Calculated properties

We ran optB88-vdW//rev-vdW-DF2 on the ligand-dissociation step Ru(CH₃C(CH)C(CH₂)CH₃)* ⟶ Ru* + CH₃C(CH)C(CH₂)CH₃* at the Ru(0001) surface (remark: the same calculation in rev-vdW-DF2 missed its lab check) and found that its transition-state energy relative to the adsorbed reactant is 0.27 eV.

When HCO(ad) → CH(ad) + O(ad) on Co/Si-terminated CoSi(100) precovered with 13.7 × 10¹⁴ Si atoms/cm² (A = 1.17 nm²) is calculated with rev-vdW-DF2 (remark: this method missed its lab check on clean surfaces' barriers; the surface itself rearranges; the barrier may be far too high, as the path may not begin at the reactant's lowest pose), the transition-state energy relative to the adsorbed reactant is 1.42 eV.